First-principles data

| compound | case | theory | remark | C_Q (e²qQ/h) of ¹¹⁵In [MHz] |
|---|---|---|---|---|
| InGaZnO₄ quenched into the amorphous state at 270 K ps⁻¹ | In atom (bonded to 4 O; to 5 O without the defect; 3.24 Å from the defect) at an O vacancy holding two H (charge 0; as two H on metals; the missing O was bonded to 2 In and 2 Zn; nearest metals Zn at 1.8 Å, Zn at 2.0 Å, In at 2.2 Å, Ga at 3.4 Å and Ga at 3.5 Å) | LAK on r²SCAN geometries | such values missed their lab check, which had only other elements; a learned potential made the glass; includes a lasting rearrangement of the glass; the sign means little, as η is near 1 | -300 |